Task: estimate the HISS result for Cu2Ge in Fm-3m.
Answer: lowest optical phonon at the zone centre (negative if imaginary) 136.4 cm⁻¹

Q: What does LDA give for Br4ClILa2 in Amm2 (+3.6% shear strain between [010] and [100])?
A: The theoretical band gap is 2.28 eV.